Calculated properties

SnGeSi4O12 in #21 / HSEsol (remark: doubtful: it includes the strain energy of another functional's geometry) / enthalpy of mixing ΔH_mix from the C222 end members GeSi2O6 and SnSi2O6 4.394 meV atom⁻¹